* Mg4CoPt3Sb4 (P-43m): DFT (LDA) electronic density of states near the Fermi level (within about 0.4 eV) 0.524 states/eV per atom
* BaGa2SiIn (Fmm2): PET-OMat-S (machine-learned potential) volume 24.7 A^3/atom
* LiNaKSb (R3m): hybrid DFT (HSE06) calculated band gap 0.75 eV
* La3Zn2Ga (P4/mmm), -0.75% biaxial strain in the (100) plane: DFT (r2SCAN) lowest zone-centre optic mode frequency (negative when imaginary) 59.19 1/cm
* zinc-blende ZnO: PET-OMAD-S (machine-learned potential) mean κ_lat (T = 300 K) 50.83 W m⁻¹ K⁻¹, direction-averaged lattice contribution to the thermal conductivity at 300 K with every element isotopically pure 56.35 W m⁻¹ K⁻¹; vs experiment: ZnO (wurtzite, P63mc): thermal conductivity = 54 W/(m K) (approximate value)
* Al3Ga2P4As (Imm2), under 4 GPa: evGW0@r2SCAN calculated lowest direct band-gap energy E_dir 2.266 eV
* Rb2TeO2F4 (C2/m): DFT-PBEsol volume 17.1 A^3/atom
* HfAl2 (P6/mmm): DFT (r2SCAN) Debye temperature from elastic constants 399.4 K